Computed values

With r2SCAN+rVV10 with HSE06 band edges, we obtain for the Hf<sub>3</sub>Si<sub>2</sub>(100) (P4/mbm)/SrNb<sub>2</sub>O<sub>6</sub>(101) (P2<sub>1</sub>/c) interface (remark: this method failed a lab check: a barrier's change between two metals on one substrate) a Schottky barrier height for electrons of 0.24 eV and a Schottky barrier height for holes of 4.27 eV. With r2SCAN+rVV10, we obtain for a Sr<sub>2</sub>Nb<sub>5</sub>O<sub>9</sub>(001) (P4/mmm)/TbTe(100) (Fm-3m) junction a W<sub>sep</sub> of 2.37 J/m^2, a closest atomic contact across the interface of 2.39 angstrom and a work function of the film minus that of the substrate of 0.06 eV. With r2SCAN+rVV10 with HSE06 band edges, we obtain for Zr(0001)/CaF<sub>2</sub>(110) a Schottky barrier height for electrons of 2.85 eV. With r2SCAN+rVV10 with HSE06 band edges, we obtain for Amm2 KNbO3(010) on I-42d MgSiAs2(101) a valence band offset (film relative to the substrate) of -3.17 eV and a conduction band offset (film relative to the substrate) of -1.63 eV. With r2SCAN+rVV10, we obtain for Co(0001) on Si3N4(10−10) (α-silicon nitride structure) an interfacial separation of 1.76 angstrom. Calculations on a SnSe(010) (Cmcm)/ThCl<sub>4</sub>(001) (I4<sub>1</sub>/amd) junction with r2SCAN+rVV10 yield a W<sub>sep</sub> of 0.32 J/m^2, a closest atomic contact across the interface of 3.25 angstrom and an interfacial dipole of -0.62 eV. Calculations on ScNiGa<sub>2</sub> on top of diamond(110) with r2SCAN yield an interface energy E<sub>int</sub> of 3.91 J/m^2. With r2SCAN+rVV10, we obtain for a RuAl<sub>2</sub>(001) (Fddd)/BaZnOS(010) (Cmcm) junction a W<sub>sep</sub> of 1.05 J/m^2, a closest atomic contact across the interface of 2.43 angstrom and an interfacial dipole of 1.06 eV. Calculations on Pnma SrZrO3(101) on P63/mmc Ru(10-10) with r2SCAN+rVV10 (remark: this method missed its lab check) yield a normal component of the film's electronic dielectric tensor of 4.28. Calculations on Pm-3m SrTl(100) on R3c BaB2O4(11-20) with r2SCAN+rVV10 yield a closest atomic contact across the interface of 2.28 angstrom and an interfacial dipole of 1.55 eV. With r2SCAN+rVV10, we obtain for a Ba<sub>2</sub>ZnN<sub>2</sub>(110) (I4/mmm)/Ba<sub>2</sub>ZnSb<sub>2</sub>(110) (Ibam) junction a W<sub>sep</sub> of 0.48 J/m^2, a closest atomic contact across the interface of 2.76 angstrom and an interfacial dipole of -0.53 eV. With r2SCAN+rVV10 with HSE06 band edges, we obtain for the FeCo(110) (Pm-3m)/CuGaO<sub>2</sub>(01-12) (R-3m) interface (remark: this method failed a lab check: a barrier's change between two metals on one substrate) a Schottky barrier height for electrons of 0.86 eV and a Schottky barrier height for holes of 1.58 eV. Calculations on P63/mmc Hf(0001) on P63mc Al4SiC4(10-10) with r2SCAN+rVV10 yield a closest atomic contact across the interface of 2.15 angstrom and an interfacial dipole of 0.72 eV. Calculations on TiB on top of F-terminated diamond(110) with r2SCAN with HSE06 band edges (remark: this method failed its lab check) yield a Schottky barrier height for electrons of 1.47 eV and a Schottky barrier height for holes of 3.82 eV. Calculations on Pbca PdSe2(001) on Fm-3m Xe(110) with r2SCAN+rVV10 with HSE06 band edges yield a valence band offset (film relative to the substrate) of 2.95 eV. Calculations on β-Al0.75In0.5Ga0.75O3/β-AlGaO3 on β-Ga2O3(−201) with a dielectric-dependent hybrid+SOC (remark: this method failed a lab check: barrier for holes) yield a valence band offset (first layer relative to the second layer) of 0.474 eV. With r2SCAN+rVV10, we obtain for I-42d CuInS2(110) on Fd-3m Si(110) a W<sub>sep</sub> of 2.20 J/m^2, a minimum atom–atom separation across the interface of 2.23 angstrom and an interfacial dipole of -0.23 eV. Calculations on a PtCoO<sub>2</sub>(0001) (R-3m)/AgCl(111) (Fm-3m) junction with r2SCAN+rVV10 yield a closest atomic contact across the interface of 2.31 angstrom and an interfacial dipole of 0.03 eV. With r2SCAN+rVV10 with HSE06 band edges, we obtain for Fm-3m LiCl(100) on Fm-3m CsF(100) a valence band offset (film relative to the substrate) of 0.08 eV and a conduction band offset (film relative to the substrate) of 0.62 eV. With r2SCAN with HSE06 band edges, we obtain for PtTe<sub>2</sub> on top of AlGaAs<sub>2</sub>(110) (remark: this method failed its lab check) a Schottky barrier height for electrons of 0.73 eV and a Schottky barrier height for holes of 1.01 eV. Calculations on the VRh<sub>3</sub>(100) (Pm-3m)/PbTiO<sub>3</sub>(100) (Pm-3m) interface with r2SCAN+rVV10 with HSE06 band edges (remark: this method failed a lab check: a barrier's change between two metals on one substrate) yield a Schottky barrier height for electrons of 0.30 eV and a Schottky barrier height for holes of 2.40 eV. With r2SCAN, we obtain for Pt<sub>2</sub>Si on top of Si(001), with segregated W an interface energy E<sub>int</sub> of 0.85 J/m^2. With r2SCAN with HSE06 band edges, we obtain for largely disordered AlSc on amorphous ZrO2 with 4.5 O/nm² between them (remark: a learned potential made the glass; doubtful) a Schottky barrier height for holes of 4.387 eV. With r2SCAN+rVV10, we obtain for a Ca(OH)<sub>2</sub>(0001) (P-3m1)/Ni(111) (Fm-3m) junction (remark: this method missed its lab check) an out-of-plane static dielectric constant of the film of 4.34. With r2SCAN+rVV10 with HSE06 band edges, we obtain for F-43m BeS(100) on Cmcm SnSe(010) a valence band offset (film relative to the substrate) of -0.95 eV and a conduction band offset (film relative to the substrate) of 2.64 eV. Calculations on Zr2Si on Si(111), with segregated Pd with r2SCAN with HSE06 band edges (remark: this method failed its lab check) yield a Schottky barrier height for electrons of 0.47 eV and a Schottky barrier height for holes of 0.64 eV. Calculations on the PbZr<sub>0.25</sub>Ti<sub>0.75</sub>O<sub>3</sub>/NaTaO<sub>3</sub> heterojunction, (001) orientation, at the in-plane lattice constant of PbZr<sub>0.25</sub>Ti<sub>0.75</sub>O<sub>3</sub> with a dielectric-dependent hybrid+SOC yield a valence band offset (first layer relative to the second layer) of 1.093 eV, a calculated band gap of the first layer of 2.483 eV and a calculated band gap of the second layer of 4.078 eV. With r2SCAN, we obtain for PtBi2 on 4H-SiC(0001) an interface energy E<sub>int</sub> of 1.41 J/m^2. With r2SCAN with HSE06 band edges, we obtain for RuTa on amorphous ZrO2 (remark: a learned potential made the glass; doubtful) a Schottky barrier height for holes of 3.789 eV. Calculations on GdB6 on β-Ga2O3(100) with r2SCAN with HSE06 band edges (remark: this method failed its lab check; 4f levels left out) yield a Schottky barrier height for electrons of 0.24 eV and a Schottky barrier height for holes of 3.94 eV. With HSE06+SOC, we obtain for the In<sub>0.75</sub>Ga<sub>0.25</sub>P/AlP<sub>0.3125</sub>Sb<sub>0.6875</sub> heterojunction, (001) orientation, at the in-plane lattice constant of InP a conduction band offset (second layer relative to the first layer) of 0.515 eV, a valence band offset (first layer relative to the second layer) of -0.503 eV, a calculated band gap of the first layer of 1.337 eV and a calculated band gap of the second layer of 1.349 eV. With r2SCAN with HSE06 band edges, we obtain for TiN on ZnSe(110) (remark: this method failed a lab check: a barrier's change between two contacts on one III–V crystal; this method failed a lab check: a barrier's change between two nitrides or other such compounds on Si or Ge) a Schottky barrier height for electrons of 1.12 eV and a Schottky barrier height for holes of 1.17 eV.